First-principles data

[PBE] type-B CoSi2 on silicon doped at 3 × 10²⁰ cm⁻³ with phosphorus occupying 2/3 of the sites in plane 2: electron barrier height = -0.120 eV, separation work = 2.41 J m⁻², depth of EF in the slab's own bands = 0.12 eV, log₁₀(p-type contact resistivity ρc) = -8.18 Ω cm²